DFT results

Calculations on SrPdAuIn2 (P4/nmm) with r2SCAN yield an average Bader volume per Sr atom of 20.4 Å3, an average Bader volume per Pd atom of 24.4 Å3, an average Bader volume per Au atom of 31.2 Å3 and an average Bader volume per In atom of 22.7 Å3. Calculations on calcium tellurate (No. 60) with r2SCAN yield an average Bader volume per Ca atom of 12.3 Å3, an average Bader volume per Te atom of 8.8 Å3 and an average Bader volume per O atom of 15.5 Å3.